When an O atom (bonded to 3 Hf at 1.94 to 2.21 Å; 3.2 Å from the defect's centre; 1.9 Å into the amorphous HfO2 from the interface) at an O vacancy with 2 N in place of 2 O beside it (charge +2; 0.8 Å into the amorphous InGaZn4O7 from the interface) in a stack of amorphous InGaZn4O7 with an amorphous HfO2 overlayer is calculated with PBEsol ΔSCF on HSE06 geometries (remark: atoms' shifts narrowly missed their lab check; one small model of the interface; includes a wider rearrangement of the stack; atoms move off their sites; includes this model's interface dipole), the O 1s core-electron binding energy shift (ΔCEBE), zeroed at the interior average of the amorphous InGaZn4O7 film without the defect is 0.14 eV, the O 1s binding energy shift due to initial-state effects, relative to the line averaged over the interior of the amorphous InGaZn4O7 before the defect is introduced is -0.15 eV and the ΔBE(O 1s), final-state component, w.r.t. avg. BE inside defect-free a-InGaZn4O7 is 0.29 eV.
We ran transition-state theory on optB88-vdW//r²SCAN+rVV10 on the reaction O-H* + MoCl5 → O-MoCl4* + HCl at a full inhibitor layer of (tert-butyl)(dimethylamino)dimethylsilane (bound by SiMe2(tBu)(NMe2) + H* → SiC6H15* + C2H7N; 2.1 per nm²), less one molecule per cell, on a-SiO2 slab with 4.1 surface OH per nm² (1.45 nm² cell, gas at 10 Pa) (remark: not checked against measurements; one patch of a glass that a learned potential made; the slab has a lower form; with estimated vibrations) and found that its base-10 logarithm of the per-site net rate in s⁻¹ at 250 °C, assuming no competing reactions is 0.0, its base-10 logarithm of the per-site net rate in s⁻¹ at 400 °C, assuming no competing reactions is -0.2 and its base-10 logarithm of the per-site net rate in s⁻¹ at 550 °C, assuming no competing reactions is -0.3.